Simulation summary

S at the coincidence interface of Ir(111) with Ta-terminated WC-type TaN(0001) (most stable site, one solute atom per 1.02 nm², matched at 16:13 surface cells, rotated by 13.9°, TaN strained by 2.7% and 2.7%) was studied in r2SCAN meta-GGA (remark: an idealized interface, with no sites tried inside the TaN), where its q_Bader of the S solute equals -0.82 e.